Q: What does DFT (r2SCAN) give for Sr2PdZn3Sn4 in P-4m2?
A: The unscreened Drude plasma energy is 4.84 eV, the minimum unscreened plasma energy over polarizations is 3.32 eV, the lowest-energy plasmon is 11.94 eV, the solar energy absorption of an opaque layer is 39 %, the T_vis of a 10 nm film is 24 % and the width of the hyperbolic region is 0.00 eV.

Q: What does r²SCAN+rVV10 give for In3OCl7 in P3m1?
A: The closest In–O contact distance is 2.10 angstrom and the closest In–Cl contact distance is 2.53 angstrom.

Task: estimate the r²SCAN+U result for Fe2BaO4 in P6_322, hexagonal.
Answer: me* 12.00 m0

Task: estimate the DFT (r2SCAN) result for In5Ir2La4 in P2/m, monoclinic.
Answer: volume-specific absorption cross-section σ_abs/V of a small sphere in H₂O (400–700 nm) 20 μm²/μm³ and volume-specific absorption cross-section σ_abs/V of a small sphere in H₂O (700–1350 nm) 5.4 μm²/μm³

Task: estimate the DFT (r2SCAN) result for CaLaIr2Al in Imm2.
Answer: density of states at the Fermi energy 0.54 per eV per atom

Q: What does DFT (r2SCAN) give for Rh6YSrB4 in Pmmm, orthorhombic?
A: The resistivity × MFP, worst axis is 25.9 ×10⁻¹⁶ Ω m² and the transport spin polarization is 10 %.

Q: What does DFT (r2SCAN) give for natisite-type TiNa2GeO5?
A: The Ti 3d PDOS per atom integrated over occupied states is 2.0, the occupied Ti 3d band center relative to the valence band maximum is -2.73 eV, the Ge 4s PDOS per atom integrated over occupied states is 0.5, the occupied Ge 4s band center relative to the valence band maximum is -6.84 eV, the Ge 4p PDOS per atom integrated over occupied states is 1.0 and the occupied Ge 4p band center relative to the valence band maximum is -4.00 eV.

Task: estimate the DFT (r2SCAN) result for Ag2BaAs2 in P4/mmm, tetragonal.
Answer: closest Ag–As contact distance 2.75 angstrom and closest Ba–As contact distance 3.42 angstrom

Q: What does DFT (r2SCAN) give for ZrTi2ZnC in P4/mmm?
A: The C 2p PDOS per atom integrated over occupied states is 3.4 and the C 2p-band center vs. EF (occupied states) is -3.61 eV.

Task: estimate the DFT (r2SCAN) result for CeGaSe2 in P21/m.
Answer: Se 4p PDOS per atom integrated over occupied states 4.5 and occupied Se 4p band center relative to the valence band maximum -3.03 eV

Task: estimate the DFT (r2SCAN) result for TaZr14Hf in Amm2, orthorhombic.
Answer: Hf 5d contribution to N(EF) in states per eV per Hf atom 0.86, Zr 4d contribution to N(EF) in states per eV per Zr atom 0.99 and Ta 5d contribution to N(EF) in states per eV per Ta atom 0.69

Q: What does DFT (r2SCAN) give for Au3ScLa2Ge4 in P-4m2, tetragonal?
A: The D_calc is 9.26 g/cm^3.

Q: What does DFT (r2SCAN) give for SrIn3Sn in Cmcm?
A: The real part of the relative permittivity at 633 nm is 2.0 and the imaginary part of the dielectric constant at a wavelength of 633 nm is 28.

Q: What does DFT (r2SCAN) give for YbNiIn2 in Cmcm?
A: The EFG tensor eigenvalue Vzz for Ni is -1.98 ×10²¹ V/m², the electric field gradient asymmetry η at the nickel nucleus is 0.06, the Ni NQCC (absolute value) is 7.76 MHz, the position of the highest-frequency peak in the nickel NQR spectrum is 3.88 MHz, the EFG tensor eigenvalue Vzz for In is 8.83 ×10²¹ V/m² and the electric field gradient asymmetry η at the indium nucleus is 0.32.

Q: What does DFT (r2SCAN) give for GaAu2AgSr in I-4m2, tetragonal?
A: The EFG tensor eigenvalue Vzz for Ga is -3.00 ×10²¹ V/m², the electric field gradient asymmetry η at the gallium nucleus is 0.00, the Ga NQCC (absolute value) is 12.4 MHz and the position of the highest-frequency peak in the gallium NQR spectrum is 6.20 MHz.

Q: What does DFT (r2SCAN) give for CsMnSe2 in C2/c (remark: With all its spins parallel, the crystal lies 87 meV per spin above this order in r2SCAN+rVV10, which is far less than in the model. So its spins don't follow the model, and none of these values can be relied on)?
A: The mean Mn spin magnetic moment including the spin polarization it induces is 3.73 μ_B.